Simulation summary

compound  space group  system  functional  remark  result
InGaZnO4 in the R3m structure with 11.1% Sc occupancy of the Zn positions (dopant density 1.4×10²¹ cm⁻³)  -  Ga and Zn ordered into separate layers, periodic impurities in the neutral charge state, lattice vectors from r2SCAN before doping, SOC off  r2SCAN  the same calculation in HSE06 missed its lab check  theoretical bandgap shift of the undoped host with the same number of added electrons and a uniform compensating background -0.002 eV; blue shift of the absorption edge of the undoped host at the same electron concentration in jellium 1.355 eV; optical effective mass of the undoped host with the same number of electrons added in a jellium background 0.465 mₑ; unscreened plasma frequency of the undoped host with the same number of electrons in a jellium background 2.01 eV
TiRu  Pm-3m  vacancy-mediated migration of Pd, substitutional on the Ru site, paired with V_Ru  optB86b-vdW on r2SCAN geometries  not checked against measurements; an upper bound; activation energies built on it missed their lab check  migration energy for three-dimensional diffusion 3.89 eV; peak energy of the highest impurity–vacancy exchange step, measured from the most strongly bound impurity–vacancy pair 3.49 eV
Ta  Im-3m  randomly distributed substitutional Cu on Ta sites, 3.0 defects per 100 lattice sites  PBEsol  -  density of states at the Fermi level 1.2 states/(eV atom)
zinc-blende GaAs  -  interstitial Br diffusion, path: the lowest for long-range travel, charge +1  HSE06  the same calculation in r2SCAN missed its lab check  volume of migration, defined as +∂Em/∂p 5.0 Å³; dE_m/dε for in-plane biaxial strain, (001) plane (ε > 0 in tension, min. over orientations) -71 meV/%; biaxial strain sensitivity of the activation energy for migration, (001) plane, tension positive, signed maximum over orientations 65 meV/%; (∂Em/∂ε)_min over orientations, uniaxial stress along [110], tension positive -36 meV/%; upper limit over orientations of the slope of hopping barrier versus tensile strain, uniaxial loading along [110] 34 meV/%
dissociation of adsorbed CH3OH into adsorbed CH3O and H on CO-precovered Ru(0001) (9.8 CO per nm²)  -  slab area 1.02 × 10⁻¹⁴ cm² per cell  rev-vdW-DF2  not checked against measurements  reaction energy for separately adsorbed reactants and products -0.40 eV
β-Si3N4  P6_3/m  defect pair of Si on the N site and Si-site Ti, charge +1, on the N site with 3 Si at 1.73 Å, atom: N with 2 Si at 1.71 Å and 1 Ti at 1.86 Å, 1.9 Å from the defect  HSE06 ΔSCF on r2SCAN geometries  such values missed their lab check  N 1s binding energy shift with respect to the corresponding site in the pristine bulk -0.11 eV; ΔEB(N 1s) relative to the perfect-crystal N site average -0.01 eV
normal spinel Al2MgO4  -  W at an interstitial site  r2SCAN  the guest may have taken a host atom's site  nearest-neighbour distance dNN of W (neighbour: O), charge +6 1.84 Å; nearest-neighbour distance dNN of W (neighbour: O), charge +5 1.84 Å
Si,Ce-codoped polar orthorhombic Hf0.5Zr0.5O2 (Pca2₁) with 3.12% Si and 3.12% Ce on the cation sites  -  zero stress, one Hf15Zr15SiCeO64 SQS supercell, coherent switching, oxygen moving across the cation planes, Pbcm pathway  HSE06 on r2SCAN+rVV10 geometries  not checked against measurements  transition-state energy for polarization switching, relative to the initial polar state 189.7 meV per formula unit